Computed values

compound  system  functional  remark  result
regular Si-Si bond with an added N atom near the SiO2/Si0.5Ge0.5(001) interface, Si0.5Ge0.5 strained to Si  located in Si0.5Ge0.5, interface 1 at a distance of 1.6 Å  HISS  one site in one model; the defect moves or rebonds away from this site; not checked against measurements  passivation reaction energy (negative if exothermic) exchanging atoms with N2 molecules (Fermi level at mid-gap of Si0.5Ge0.5) -1.66 eV; passivation reaction energy (negative if exothermic) from NH3, releasing 3/2 H2 (Fermi level at mid-gap of Si0.5Ge0.5) -0.44 eV
oxygen vacancy with an added nitrogen atom near the interface of Al2SiO5 deposited on GaN(0001)  0.8 Å from the Ga-face GaN (0001) interface (interface 1) into the amorphous Al2SiO5  r2SCAN meta-GGA  one site in one model; a lower structure may be missing; not checked against measurements  passivation reaction energy (negative if exothermic) exchanging atoms with N2 molecules (Fermi level at mid-gap of GaN) 1.29 eV; passivation reaction energy (negative if exothermic) from NH3, releasing 3/2 H2 (Fermi level at mid-gap of GaN) 2.28 eV